{"formula": "Pt3Se4", "sg": "No. 166", "xc": "Ziman's formula (on r2SCAN's electron-phonon coupling, with PBEsol's spin-orbit correction)", "relative increase in electron-phonon resistivity with temperature at room temperature in r²SCAN (spin-orbit correction included, if any) [% per K]": 0.354}
{"formula": "Zn2PtCa", "sg": "No. 63", "case": "spin-orbit: if heavy", "xc": "Ziman's formula (on r2SCAN's electron-phonon coupling, with PBEsol's spin-orbit correction)", "relative increase in electron-phonon resistivity with temperature at room temperature in r²SCAN (spin-orbit correction included, if any) [% per K]": 0.345}
{"formula": "rock salt HfN", "sg": "No. 225", "xc": "Ziman's formula (on r2SCAN's electron-phonon coupling, with PBEsol's spin-orbit correction)", "relative increase in electron-phonon resistivity with temperature at room temperature in r²SCAN (spin-orbit correction included, if any) [% per K]": 0.399}
{"formula": "La3SbSe2", "sg": "No. 71", "xc": "Ziman's formula (on r2SCAN's electron-phonon coupling, with PBEsol's spin-orbit correction)", "relative increase in electron-phonon resistivity with temperature at room temperature in r²SCAN (spin-orbit correction included, if any) [% per K]": 0.347}
{"formula": "BiSc4S2", "sg": "No. 63", "xc": "Ziman's formula (on r2SCAN's electron-phonon coupling, with PBEsol's spin-orbit correction)", "relative increase in electron-phonon resistivity with temperature at room temperature in r²SCAN (spin-orbit correction included, if any) [% per K]": 0.368}
{"formula": "ThB12", "sg": "Fm-3m", "xc": "Ziman's formula (on r2SCAN's electron-phonon coupling, with PBEsol's spin-orbit correction)", "relative increase in electron-phonon resistivity with temperature at room temperature in r²SCAN (spin-orbit correction included, if any) [% per K]": 0.585}
{"formula": "NiZr6Sb2", "sg": "No. 189", "xc": "Ziman's formula (on r2SCAN's electron-phonon coupling, with PBEsol's spin-orbit correction)", "relative increase in electron-phonon resistivity with temperature at room temperature in r²SCAN (spin-orbit correction included, if any) [% per K]": 0.358}
{"formula": "ReNb4Ta4", "sg": "No. 12", "case": "spin-orbit: if heavy", "xc": "Ziman's formula (on r2SCAN's electron-phonon coupling, with PBEsol's spin-orbit correction)", "relative increase in electron-phonon resistivity with temperature at room temperature in r²SCAN (spin-orbit correction included, if any) [% per K]": 0.361}